Computed values

## ZrSe2I2 (C2/m), sheet, 1 layer
HSE06+D3 results
energy of cleavage: 0.2 J/m^2

## L12 FePd3
PBEsol+DMFT results
maximum long-time d-shell magnetic moment in the paramagnetic phase: 3.020 Bohr magnetons
largest instantaneous d-shell magnetic moment: 3.125 Bohr magnetons